Simulation summary

crystal; symmetry; case; functional; remark; result; experiment
HfTiC2; P4/mmm; -; DFT-PBEsol; without LO-TO splitting; highest-frequency Γ mode without LO–TO splitting 661 cm-1; -
AlAsInP; No. 160; -; HSE06@PBE; -; calculated energy band gap 1.97 eV; -
CHfN₃Ti₃; No. 123; neutral N vacancy (next to 6 Ti), 32-atom supercell, referenced to the pure elements; PET-OMAD-S (machine-learned potential); -; ΔE_f 2.89 eV; -
ordered WS₁.₅Se₀.₅; No. 31; two-dimensional crystal, 1 layer thick; DFT (LDA); doubtful; conduction band minimum below the vacuum level 4.18 eV; -
CuSSeZn; No. 156; -; PBE+D4; doubtful: it includes the strain energy of another functional's geometry; ΔH_f -0.44 eV/atom; -
AsGa₆P₅; No. 5; (100) facet, 11.8 Å thick film; DFT-PBE; -; conduction band minimum below the vacuum level 4.13 eV; -
GeO₄Ti; No. 65; N atom occupying an O lattice site (next to 2 Ge and 1 Ti), 12.5% N-doped; DFT (r2SCAN); doubtful; highest spin magnetic moment among all atomic sites 0.624 μ_B; -
NbS₂; No. 194; -; PBE+D3(BJ); -; ΔH_f -1.17 eV/atom; NbS2 (phase not stated): formation enthalpy = -356 kJ/mol (298.15 K)
Al3PN2; Cmc21; (110) surface, 15.1 Å film; DFT (LDA); doubtful: it includes the strain energy of another functional's geometry; surface energy σ 1.48 J m-2; -
ordered Ta₀.₅Nb₀.₅C; No. 123; -; DFT (r2SCAN); -; volume per atom 11.2 Å³/atom; -
AsO₁₂Pb₂Sb₃; No. 149; -; DFT-PBEsol; -; average electron effective mass 0.39 m_e; -
LaNbO4; I41/a; (001) surface, 8.6 Å film; optB88-vdW; doubtful: it includes the strain energy of another functional's geometry; surface energy σ 0.96 J m-2; -
ordered SnS₀.₅Se₁.₅; No. 156; Bi atom occupying a S lattice site, 1/4 substitution; DFT (LDA); doubtful: it includes the strain energy of another functional's geometry; substitution energy E_sub 1.19 eV; -
Fe2CoPd; P4/mmm; -; EAM (force field); -; elastic stiffness constant C44 98.23 GPa; -
CsH₆KMn; No. 216; -; AM05; -; average electron effective mass 3.25 m_e; -
CsCl-type CsBr; Pm-3m; (110) surface, 15.0 Å film; SCAN; -; calculated energy band gap 4.73 eV; bulk CsBr (CsCl type, Pm-3m): band gap = 7.3 eV (mostly low-temperature values)